First-principles data

When Tl2ZnO4(2 1 0) [Fd-3m] is calculated with DFT-r2SCAN, the γ_surf is 0.80 J/m².
When Hf9Mo4Ge(10-11) [P6_3/mmc] is calculated with DFT-r2SCAN, the γ_surf is 2.30 J/m².
When double perovskite Sr2YTaO6(1 0 0) is calculated with DFT-r2SCAN, the γ_surf is 1.26 J/m².
We ran r²SCAN+rVV10 on Li2MgSnSe4(1 0 1) [I-4] (remark: may be polar) and found that its γ_surf is 0.59 J/m².
We ran DFT-r2SCAN on the (20-21) surface of 2H-AuAlO2 [P63/mmc] (remark: may be polar) and found that its γ_surf is 1.22 J/m².
When Pt2PdSi(0 1 1) [Pnma] is calculated with DFT-r2SCAN, the γ_surf is 1.48 J/m².
We ran DFT-r2SCAN on Ni13Pd2(1 1 0) [P-1] and found that its γ_surf is 2.02 J/m².
When Cd3Al7B12(0001) [P-6m2] is calculated with DFT-r2SCAN, the γ_surf is 0.27 J/m².